Calculated properties

Within r²SCAN, BeZn2CdTe4 (space group Pm) is found to have an effective mass of electrons of 0.14 m0. Within r²SCAN, ordered PbGeS$_{1.5}$Se$_{0.5}$ (space group R-3m, rhombohedral) (remark: doubtful: the gap is so narrow that the bands may be inverted) is found to have an effective mass of electrons of 0.12 m0. Within r²SCAN, CdAl$_2$GeSbAs$_3$ (space group Cm, monoclinic) (remark: doubtful) is found to have an effective mass of electrons of 0.17 m0. La$_6$N$_2$O$_2$SeS$_3$ (space group Cm, monoclinic) was studied in r²SCAN, where its effective mass of electrons equals 1.02 m0. Within r²SCAN, ordered Ba$_{0.5}$Ca$_{0.5}$AgTeF (space group P4mm, tetragonal) is found to have an effective mass of electrons of 0.27 m0. Within GGA-PBEsol, Rb$_2$NbSeCl$_5$ (space group I4mm, tetragonal) (remark: doubtful) is found to have an effective mass of electrons of 1.73 m0. ordered MgS$_{0.5}$Se$_{0.25}$Te$_{0.25}$ (space group Amm2, orthorhombic) was studied in r²SCAN, where its effective mass of electrons equals 0.28 m0. CaMnF$_6$ (space group R-3m, rhombohedral) was studied in r²SCAN (remark: doubtful), where its effective mass of electrons equals 2.84 m0. Sr$_2$SbSnAs (space group P2$_1$/m, monoclinic) was studied in GGA-PBEsol (remark: doubtful: the gap is so narrow that the bands may be inverted), where its effective mass of electrons equals 0.18 m0. Within GGA-PBEsol, SrPdF$_6$ (space group Fm-3m, cubic) (remark: doubtful) is found to have an effective mass of electrons of 1.57 m0. Within r²SCAN, HfAuGa (space group F-43m, cubic) is found to have an effective mass of electrons of 0.42 m0. LiMgP (space group P6$_3$mc, hexagonal) was studied in HLE16, where its effective mass of electrons equals 0.44 m0. Cs2SnSb2 (space group Ibam) was studied in rev-vdW-DF2, where its effective mass of electrons equals 0.93 m0. Sc2In2Y3N7 (space group R3m) was studied in r²SCAN, where its effective mass of electrons equals 0.47 m0. Within WC, Cd$_5$MgS$_4$Se$_2$ (space group Pmm2, orthorhombic) is found to have an effective mass of electrons of 0.12 m0. Within HSE06, PbSn$_2$ZnSe$_3$S (space group Cm, monoclinic) is found to have an effective mass of electrons of 0.38 m0. BaMgB2O5 (space group C2) was studied in r²SCAN, where its effective mass of electrons equals 0.52 m0. K$_5$AgO$_2$Po (space group P4/mmm, tetragonal) was studied in optB88-vdW, where its effective mass of electrons equals 0.47 m0. Within rMS-RPBEl, ScAgOSe (space group P4/nmm, tetragonal) is found to have an effective mass of electrons of 0.25 m0. Within GGA-PBEsol, ordered Rb$_{1.75}$Li$_{0.25}$O (space group P-43m, cubic) is found to have an effective mass of electrons of 0.36 m0. ordered Mg$_{0.5}$Cd$_{0.5}$Se$_{0.25}$S$_{0.75}$ (space group P1, triclinic) was studied in r²SCAN, where its effective mass of electrons equals 0.21 m0. Within HSE06, BaAlGaO$_4$ (space group Cc, monoclinic) is found to have an effective mass of electrons of 0.42 m0. Within GLLB-SC, MgZn5Se6 (space group P3m1) is found to have an effective mass of electrons of 0.13 m0. Within AM05, BeAl2SiAs4 (space group I-42m) is found to have an effective mass of electrons of 0.34 m0.